[RPBE on r2SCAN geometries] CuAl2 (I4/mcm), substitutional Zr impurity at the Al site, rich limits set by the pure elements or spontaneous vacancies, ignoring other compounds (remark: not checked against measurements): E_sol(Zr), Cu-rich, μ_Zr = E_bulk(Zr) = -0.84 eV, E_sol(Zr), Al-rich, μ_Zr = E_bulk(Zr) = -0.61 eV